Calculated properties

Calculations on trigonal Al1 C1 W1 Zr1 (P3m1, No. 156) (P3m1 order with 33% unlike pairs) with SevenNet-l3i5 (machine-learned potential) yield a volume per atom of 15.1 Å³/atom. Calculations on rhombohedral Co1 Ni4 Si10 (R-3m, No. 166) (+2.4% biaxial strain in the (0001) plane) with LDA yield a DOS within ~0.4 eV of E_F of 0.249 states/eV per atom and a direction-averaged in-plane stress σ_ip (positive for tension) of 7.595 GPa.